- InAl₂N₃ (space group Imm2, #44), +2.4% equibiaxial strain in (001): PET-MAD-S 1.6 (machine-learned potential) directionally averaged lattice thermal conductivity κL at 300 K 68.68 W/mK, average lattice thermal conductivity of the isotopically pure crystal at 300 K 68.98 W/mK
- SiGeO4 (space group Cc), +0.8% biaxial strain in the (001) plane: DFT-r2SCAN theoretical band gap 5.41 eV